DFT results

[optB88-vdW] Al₅Rh₂ (#194), Cd-on-Al substitution (next to 6 Al and 6 Rh), 1 of 20 replaced (remark: doubtful: it includes the strain energy of another functional's geometry): substitutional energy = 1.68 eV
[r2SCAN meta-GGA] BeHg₄Te₅ (#82): volume per atom = 32.4 Å3/atom